DFT results

Within DFT (r2SCAN), I at a vacancy trap on the Al sublattice of RuAl (ruthenium aluminide) (space group Pm-3m, No. 221) (8 Ru and 6 Al around the iodine atom) (remark: not checked against measurements; the lowest interstitial has a host atom off its site, which may take a high barrier to reach; the small cell strains the interstitial, raising its energy; the lone vacancy reconstructs, with one Ru atom moved from its own site to a site of Al) is found to have a binding energy of interstitial I to the vacancy (positive if they attract, without zero-point energy) of 8.76 eV and a binding energy of interstitial I to the vacancy (positive if they attract, with zero-point energy) of 8.76 eV.